Calculated properties

Ca2MgCdO4 (Cmmm)
functional: HSE06
remark: doubtful: it includes the strain energy of another functional's geometry
mixing enthalpy with respect to Cmmm Mg3CdO4 and Cmmm Ca3CdO4: 49.79 meV atom⁻¹

CaMg2CdO4 (Cmmm)
functional: LC-ωPBE
remark: doubtful: it includes the strain energy of another functional's geometry
mixing enthalpy with respect to Cmmm Mg3CdO4 and Cmmm Ca3CdO4: 113.7 meV atom⁻¹